Computed values

| compound | symmetry | functional | average volume per atom [Å³/atom] |
|---|---|---|---|
| Ca₂Sc₂O₅ | P4/mmm, #123 | PBEsol | 13.3 |
| Ca₂AsCl | P4/mmm, #123 | r²SCAN0 | 25.6 |
| YTiSi | P4/nmm, #129 | BEEF-vdW | 20.5 |
| NiAu4 | I4/m | PBEsol | 15.7 |